Calculated properties

We ran r2SCAN ΔSCF on r2SCAN+rVV10 geometries on a surface Zr atom (bonded to 6 O, and to S of the adsorbate; 1.3 Å below the adsorbate-free surface's top heavy atom) beside reacted MeSH (split into CH3S (on Zr) and H (on O)) on bare, unpassivated ($\bar{1}$11) surface of the monoclinic polymorph of ZrO$_2$ (surface coverage 0.75 nm⁻²) (remark: its lab check passed, but had no case like this; its calibration, in a metal, may not carry over; other products may be lower; less sure for a transition metal in a compound) and found that its BE(Zr 3d5/2) relative to E$_{vac}$ of the surface prior to adsorption (single-line experimental calibration) is 186.54 eV.